DFT results

LiCeIn2Cl6 in C2/m was studied in r²SCAN+U shifted to the HSE06 gap, where its index of refraction along b at a wavelength of 589 nm equals 1.86, its refractive index at 589 nm for light polarized at 8° to a equals 1.87 and its n (λ = 589 nm, E nearly ⊥ ab) equals 1.88.